DFT results

crystal	space group	case	functional	remark	result
otherwise H-terminated Si(111)	-	band of the antisymmetric P-H stretch of PH2 bonded to Si (one mode per cell) at the reacting site after the step PH3(g) → PH2* + H* (at two neighbouring top atoms (bare Si and bare Si)), 1.2 nm² per periodic cell	PBEsol	the product may have lower forms	harmonic wavenumber 2303 cm-1
4H-carborundum	-	Vac_Si-C_Si associate, 4H polytype, charge -1, Cs symmetry, local vibrational mode: the highest of 3, mostly of atoms other than the defect's C, in a phonon gap	PBEsol at r2SCAN's lattice	its lab check passed, but had no case like this; the ground state's spin is unsure	harmonic wavenumber 707 cm-1
α-quartz silicon dioxide	-	Vac_O-B_Si associate, charge 0, C1 symmetry, local vibrational mode: the 3rd highest of 4, in a phonon gap	PBEsol at r2SCAN's lattice	its lab check passed, but had no case like this	harmonic wavenumber 906 cm-1
2H-aluminium nitride	-	Hᵢ-Vac_N associate, charge 0, Cs symmetry, local vibrational mode: the 3rd highest of 3, a bend or wag of H across its bonds to Al and Al	r2SCAN	-	harmonic wavenumber 1065 cm-1
monoclinic HfO2	P21/c	N on O's site next to Si on Hf's site, charge -1, at a 4-fold site of O, C1 symmetry, local vibrational mode: the 2nd highest of 2	HSE06 at r2SCAN's lattice	its lab check passed, but had no case like this; may lie within the host's longitudinal optical band	harmonic wavenumber 852 cm-1
gaseous Mo(CO)⁻	-	quartet, anion of: carbonylmolybdenum	ωB97X-D3(BJ)	a ground state's spin is unsure	harmonic wavenumber (mode 1 of 4 in ascending order) 351 cm-1; harmonic wavenumber (mode 2 of 4 in ascending order) 352 cm-1; harmonic wavenumber (mode 3 of 4 in ascending order) 476 cm-1; harmonic wavenumber (mode 4 of 4 in ascending order) 1854 cm-1
NH₂/NH-terminated β-Si₃N₄(0001) (6.0 NH₂ nm⁻², 6.0 NH nm⁻²)	-	band of the antisymmetric N-H stretch of NH2 bonded to Mo (mixed with the antisymmetric N-H stretch of NH2 bonded to Si; one mode per cell) at the reacting site after the step N-MoF5* + NH3 → N-MoF4(NH2)* + HF (earlier: MoF6 binds at N-H and loses F as HF; one surface proton had also moved), 1.5 nm² per periodic cell	PBEsol	such values missed their lab check in r2SCAN+rVV10; the product may have lower forms	harmonic wavenumber 3535 cm-1
gaseous GeCl2I	-	name: dichloroiodogermyl radical	ωB97X-D3(BJ)	-	harmonic wavenumber (mode 1 of 6 in ascending order) 95 cm-1; harmonic wavenumber (mode 2 of 6 in ascending order) 115 cm-1; harmonic wavenumber (mode 3 of 6 in ascending order) 152 cm-1; harmonic wavenumber (mode 4 of 6 in ascending order) 259 cm-1; harmonic wavenumber (mode 5 of 6 in ascending order) 420 cm-1; harmonic wavenumber (mode 6 of 6 in ascending order) 435 cm-1
hydroxylated (0001) surface of hexagonal La₂O₃ with 10.0 OH groups per square nanometer	-	band of the bend of OH bonded to three La (mixed with the skeletal bend at OH bonded to three La; antisymmetric La-O stretch of OH bonded to three La; the 6th highest in wavenumber of 6 such; 10 modes per cell), 1.2 nm² per periodic cell	rev-vdW-DF2	such values missed their lab check in r2SCAN+rVV10; one of several forms of this termination; less sure, as it couples to atoms that were held	harmonic wavenumber (intensity-weighted mean) 398 cm-1
a-Al₂O₃ surface at a coverage of 7.2 OH/nm²	-	band of the bend of OH bonded to three Al (the higher in wavenumber of 2 such; one mode per cell), 1.1 nm² per periodic cell	PBEsol	such values missed their lab check in r2SCAN+rVV10; one small patch, and a learned potential made the glass	harmonic wavenumber 1389 cm-1
diamond (carbon)	-	Hᵢ-B_C associate, charge 0, C1 but nearly Cs symmetry, local vibrational mode: the 3rd highest of 3	PBEsol at r2SCAN's lattice	-	harmonic wavenumber 1365 cm-1
hydroxylated (1̄11) face of monoclinic-phase ZrO₂ with bridge-bonded OH at an areal density of 4.5 nm⁻²	-	band of the bend of OH bonded to two Zr (the lower in wavenumber of 2 such; 2 modes per cell) at the reacting site after the step O-H* + HfCl4 → O-HfCl3* + HCl, 1.3 nm² per periodic cell	rev-vdW-DF2	such values missed their lab check in r2SCAN+rVV10; the product may have lower forms	harmonic wavenumber (intensity-weighted mean) 707 cm-1
(2×1)-reconstructed Ge(100) surface with each dimer atom capped by a single H	-	band of the rock of CH2 bonded to C and N (mixed with the rock of CH3 bonded to C; rock of CH3 bonded to N; the higher in wavenumber of 2 such; 2 modes per cell) at the reacting site after the step Ge-H* + Hf(NEtMe)4 → Ge-Hf(NEtMe)3* + HNEtMe, 1.3 nm² per periodic cell	rev-vdW-DF2	the product may have lower forms	harmonic wavenumber (intensity-weighted mean) 1123 cm-1
2H-WSe2	P63/mmc	vacancy of W next to interstitial H, 2H polytype, at the measured lattice, charge -1, C2v symmetry, local vibrational mode: the 3rd highest of 3, a bend or wag of H across its bonds to W and W	r2SCAN	the ground state's spin is unsure; may depend on the cell's size and k-points	harmonic wavenumber 798 cm-1; harmonic wavenumber (D in place of the defect's H) 567 cm-1
monoclinic gallia	-	Hᵢ-Ge_Ga associate, charge 0, at a 4-fold site of Ga, C1 symmetry, local vibrational mode: the highest of 3, mainly a stretch of Ge-H	PBEsol at r2SCAN's lattice	-	harmonic wavenumber 1891 cm-1
bare molybdenum (110) substrate	-	band of the umbrella of CH3 bonded to C (one mode per cell) at the reacting site after the step EtSH → SEt* + H* (EtSH dissociates at a bond to H), 1.1 nm² per periodic cell	PBEsol	such values missed their lab check in r2SCAN+rVV10; the product may have lower forms	harmonic wavenumber 1330 cm-1
gaseous ScF2⁺	-	singlet, cation of: scandium difluoride	ωB97X-D3(BJ)	-	harmonic wavenumber (mode 1 of 3 in ascending order) 174 cm-1; harmonic wavenumber (mode 2 of 3 in ascending order) 796 cm-1; harmonic wavenumber (mode 3 of 3 in ascending order) 819 cm-1
gaseous CHI⁻	-	doublet, anion of: iodomethylene	ωB97X-D3(BJ)	-	harmonic wavenumber (mode 1 of 3 in ascending order) 390 cm-1; harmonic wavenumber (mode 2 of 3 in ascending order) 1027 cm-1; harmonic wavenumber (mode 3 of 3 in ascending order) 2841 cm-1
zinc-blende gallium(III) arsenide	-	Be_Ga-As_Ga associate, charge -1, Cs symmetry, local vibrational mode: the highest of 3	HSE06 at r2SCAN's lattice	-	harmonic wavenumber (64-site cell, one k-point) 470 cm-1
wurtzite zinc(II) oxide	-	P_Zn, charge +3, C3v symmetry, local vibrational mode: the 2nd highest of 3 found about its light atoms, mainly a stretch of O-P	PBEsol at r2SCAN's lattice	its lab check passed, but had no case like this; further local modes may be missing	harmonic wavenumber 899 cm-1